Simulation summary

r²SCAN predicts that BaCdV₂O₇ [Pnma] has a mean Bader basin volume V_Bader of Ba of 24.1 Å3, a mean Bader basin volume V_Bader of Cd of 15.2 Å3, a mean Bader basin volume V_Bader of V of 7.5 Å3 and a mean Bader basin volume V_Bader of O of 15.6 Å3. r²SCAN predicts that Sc4MgZnGa2 [R-3m] has a mean Bader basin volume V_Bader of Sc of 13.1 Å3, a mean Bader basin volume V_Bader of Mg of 8.8 Å3, a mean Bader basin volume V_Bader of Zn of 24.8 Å3 and a mean Bader basin volume V_Bader of Ga of 34.2 Å3. r²SCAN predicts that Sc₄TiAl [Cmmm] has a mean Bader basin volume V_Bader of Sc of 18.0 Å3, a mean Bader basin volume V_Bader of Ti of 26.0 Å3 and a mean Bader basin volume V_Bader of Al of 32.8 Å3. r²SCAN predicts that Zr₂CoCu [P2₁/m] has a mean Bader basin volume V_Bader of Zr of 15.1 Å3, a mean Bader basin volume V_Bader of Co of 19.0 Å3 and a mean Bader basin volume V_Bader of Cu of 18.4 Å3.